According to Tersoff (force field), Ge9Si7 (Pm) (+2.4% biaxial strain in the (100) plane) has a strain energy E_s of 13.54 meV atom⁻¹ and an average in-plane normal stress (+ tensile, − compressive) of 4.071 GPa. According to DFT (PBE), Ca2SiCO6 (R32) (+2.4% isotropic strain within the (0001) plane) has a strain energy E_s of 6.604 meV atom⁻¹ and an average in-plane normal stress (+ tensile, − compressive) of 3.381 GPa.